Computed values

Crystal	Symmetry	System	Theory	Remark	Result	measured
L12 AlNi3	-	-	DFT-r2SCAN	-	lowest zone-center optical phonon frequency (negative if imaginary) 219.1 1/cm	-
PdTe2	P-3m1	uniaxially strained by -1% along [1-100]	DFT-PBEsol	-	lattice constant a 4.009 Å; c-axis lattice parameter 5.107 Å; mass density 8.391 g/cm3; avg. NN distance rNN 2.694 Å; minimum distance from Pd to its nearest neighbors 2.694 Å; d_max from Pd to its first coordination shell 2.695 Å	unstrained PdTe2 (Cd(OH)2 (C6) type, P-3m1): density = 8.3 g/cm³ (single crystal, X-ray density); unstrained PdTe2 (hexagonal, P-3m1): a = 4.04, c = 5.11 Å
Mg2TiSnO6	R3	-3.6% biaxial strain in the (10-10) plane	DFT-PBEsol	-	reciprocal of the direction-averaged inverse hole effective mass 1.862 m0; E_strain 25.65 meV/atom; mean in-plane stress σ∥ (positive = tensile) -10.59 GPa	-
Mg4S2SeTe	P3m1	-	DFT-r2SCAN	without LO-TO splitting	highest Γ-point phonon frequency 367 1/cm	-
ordered Ga0.5Al0.5P	P3m1	using the GaAlAs2 cell parameters	PET-MAD-S 1.6+D3(BJ) (machine-learned potential)	without LO-TO splitting	highest Γ-point phonon frequency 386 1/cm	-
Al3B5N4P4	Cm	uniaxially strained by -4.5% along [100]	LAK	-	N(E) within ~0.4 eV of EF 0.121 states/eV per atom	-
rutile GeO2	P4_2/mnm	-	GW (G₀W₀@PBE)	-	calculated min. direct gap 3.630 eV	optical gap = 5.35 eV (rutile, direct-allowed transition)
VZrHfN3	P3m1	-0.8% (0001) biaxial strain	DFT-r2SCAN	doubtful	N(E) within ~0.2 eV of EF 0.486 states/eV per atom; E_strain 1.889 meV/atom; mean in-plane stress σ∥ (positive = tensile) -3.434 GPa	-
PdAgNaH4	P4/nmm	-	DFT-r2SCAN	doubtful: it includes the strain energy of another functional's geometry	energy relative to the I-4m2 ordering -4.288 meV/atom	-
Ge2BiSbTe5	P1	-	DFT-HSE06	-	calculated bandgap energy 0.28 eV	-
Nb2CO	P-6m2	+1.5% shear deformation between [11-20] and [1-100]	CHGNet 0.3.0 (machine-learned potential)	-	E_strain 0.394 meV/atom; shear stress τ 0.729 GPa	-
Nb4HfC2N3	R3m	+1.6% (0001) biaxial strain	DFT-PBEsol	-	lattice constant a 3.183 Å; c-axis lattice parameter 37.95 Å; mass density 9.218 g/cm3; avg. NN distance rNN 2.212 Å; minimum distance from N to its nearest neighbors 2.181 Å; d_max from N to its first coordination shell 2.277 Å	-